First-principles data

According to RPA@r2SCAN, GaB5N6 (P-62m, no. 189) has a heat of formation of -1.0 eV/atom.
At the r2SCAN+SOC level, ZnIr2Zr (Fm-3m, no. 225) shows an average volume per atom of 16 A^3/atom.
According to rev-vdW-DF2, PtSnSe4 (C2/m, no. 12) has an average volume per atom of 24 A^3/atom.
At the r2SCAN meta-GGA level, a Se-on-S substitution (Se(S)) (site 3 of 8) in WNbS4 (R3m, no. 160) (1 of 24 replaced) shows an average DOS within approximately ±0.4 eV of the Fermi level of 0.353 states/eV per atom.
At the PET-MAD-S 1.6 (machine-learned potential) level, AlV3Nb2 (P6_3/mmc, no. 194) shows a lowest ω_opt(Γ) (< 0 if imaginary) of 98.71 cm^-1.
At the DFT-LDA level, the neutral Mg vacancy (V(Mg)) in MgLiBN2 (I-4m2, no. 119) (supercell of 45 atoms) (remark: doubtful) shows a net magnetic moment of the simulation cell (spin only) of 0.282 Bohr magnetons and a largest local magnetic moment (spin contribution) of 0.026 Bohr magnetons.
According to r2SCAN meta-GGA, the (11-20) surface of MgVN2 (R-3m) (8.7 Å film) has an average DOS within approximately ±0.2 eV of the Fermi level of 0.233 states/eV per atom, a spin polarization ratio near the Fermi energy of 84.73 % and a largest local magnetic moment (spin contribution) of 0.925 Bohr magnetons.
According to HSE06 hybrid DFT, the (11-20) surface of potassium hexafluorobromate(V) (KBrF6) (R-3m, no. 166) (3.8 Å thick film) has an ionization potential (IP) of 8.9 eV.
According to MACE-MPA-0 (machine-learned potential), NaCsPH (P3m1, no. 156) has an elastic tensor component C44 of 8.10 GPa and a ν (Hill average) of 0.235.
According to HISS, the (11-20) surface of Ag6Cu (R-3m) (5.7 Å film) has an E_vac − EF of 4.0 eV.
At the vdW-DF3-opt1 level, the (100) surface of BaIr2GaSn (P4/nmm) (8.9 Å film) (remark: doubtful: it includes the strain energy of another functional's geometry) shows a surface formation energy of 1.1 J m-2.
At the CAM-B3LYP level, an Al-on-vanadium substitution (Al(V)) in VSrSi2O7 (P2_1/m, no. 11) (1 of 4 replaced) shows a calculated largest energy gap near the Fermi level of 4.686 eV, a calculated gap between the highest occupied and lowest unoccupied levels of 3.011 eV, a net magnetic moment of the simulation cell (spin only) of 2 Bohr magnetons and a largest local magnetic moment (spin contribution) of 0.774 Bohr magnetons.
At the WC level, Co substituting for Ni in SrNiCuZn (R3m) (1 in 8) shows an average DOS within approximately ±0.4 eV of the Fermi level of 0.562 states/eV per atom.
According to r2SCAN meta-GGA, a Ta-on-Nb substitution (Ta(Nb)) in AuPt9Nb2 (P4/mmm, no. 123) (1 of 8 replaced) has a substitution energy of -0.2 eV.
According to r2SCAN+rVV10, the neutral Pt vacancy (V(Pt)) in AgPd9Pt2 (P4/mmm, no. 123) (relative to the pure elements, supercell of 24 atoms) has a ΔEf of 1.4 eV.
At the TM level, the (110) surface of Ti3Fe2Pd (P4/mmm) (10.1 Å film) shows an average DOS within approximately ±0.2 eV of the Fermi level of 0.762 states/eV per atom.
At the HISS level, a Cu3NiSc4(110) slab (P4/mmm, no. 123) (11.2 Å thick film) (remark: doubtful: it includes the strain energy of another functional's geometry) shows a surface formation energy of 1.4 J m-2.
According to r2SCAN meta-GGA, a NiYMg2(110) slab (Cmcm, no. 63) (11.1 Å thick film) has an average DOS within approximately ±0.2 eV of the Fermi level of 0.706 states/eV per atom.
According to TASK, the (010) surface of Ti2Cu3Al (Cmmm) (12.7 Å film) has an average DOS within approximately ±0.2 eV of the Fermi level of 0.624 states/eV per atom, a spin polarization ratio near the Fermi energy of 8.36 % and a largest local magnetic moment (spin contribution) of 0.836 Bohr magnetons.
At the DFT-LDA level, the neutral Cr vacancy (V(Cr)) in a sheet of CrLiBr4 (relative to the pure elements, supercell of 36 atoms) (remark: doubtful: it includes the strain energy of another functional's geometry) shows a ΔEf of 4.1 eV.
According to r2SCAN meta-GGA, an In-on-Sn substitution (In(Sn)) in Ruddlesden–Popper Sn2Ba3O7 (1 of 4 replaced) has a net magnetic moment of the simulation cell (spin only) of 1 Bohr magnetons and a largest local magnetic moment (spin contribution) of 0.174 Bohr magnetons.
According to DFT-LDA, a film with its surfaces parallel to the (10-10) planes of Ga3Zn6Sr2 (slab thickness of about 13 Å, surface indexed in the ordered cell) has an average DOS within approximately ±0.2 eV of the Fermi level of 0.418 states/eV per atom.
According to DFT (PBEsol), NiZrGe (P6_3mc, no. 186) has a K0 of 157 GPa.
At the HSE06 hybrid DFT level, a Ni-on-Pt substitution (Ni(Pt)) in Pt4Mo (C2/m, no. 12) (1 of 24 replaced) shows an average DOS within approximately ±0.4 eV of the Fermi level of 0.654 states/eV per atom.
According to PET-MAD-S 1.6 (machine-learned potential), Ti substituting for Hf (site 2 of 2) in Hf4ZnGeC2 (P-6m2) (1 in 16) has a substitution energy of 0.1 eV.
According to r2SCAN+D3(BJ), a Zr-on-Ti substitution (Zr(Ti)) in Sn2TiS2Se4 (P-3m1, no. 164) (1 of 4 replaced) has a unit-cell parameter a of 3.707 Å, a c of 18.26 Å, a ⟨dNN⟩ (dopant site, 6-fold coordination) of 2.677 Å and a per-atom volume change ΔV/V0 of 1.120 %.
According to r2SCAN meta-GGA, an Au-on-Ag substitution (Au(Ag)) in AgPt4La (F-43m, no. 216) (1 of 4 replaced) has a unit-cell parameter a of 7.637 Å, a ⟨dNN⟩ (dopant site, 16-fold coordination) of 3.200 Å and a per-atom volume change ΔV/V0 of -0.018 %.
At the r2SCAN meta-GGA level, a neutral Cs interstitial (Cs(i)) in KCsSeF6 (P312, no. 149) (supercell of 27 atoms) shows a calculated largest energy gap near the Fermi level of 3.557 eV and a calculated gap between the highest occupied and lowest unoccupied levels of 0.000 eV.
According to r2SCAN+rVV10, CaGe2P2 (C2/m, no. 12) has an average volume per atom of 20 A^3/atom.
According to HSE06 hybrid DFT, a neutral N interstitial (N(i)) in Sc3O (P6_322, no. 182) (O-rich environment, 24 atoms per supercell) (remark: doubtful: it includes the strain energy of another functional's geometry) has a ΔEf of -3.3 eV.
According to r2SCAN+D3(BJ), Zr2HfSe3TeS2 (Cm, no. 8) has a density ρ of 5.697 g cm⁻³, an average nearest-neighbor distance ⟨dNN⟩ of 2.621 Å, a unit-cell parameter a of 14.21 Å, a lattice constant b of 3.765 Å, a c of 8.949 Å and a conventional unit-cell parameter β of 106.0 degrees.
At the DFT (PBEsol) level, an ordered Mg0.5Cd0.5O(010) slab (Pmmn, no. 59) (4.5 Å thick film) shows a CBM depth below vacuum of 3.7 eV.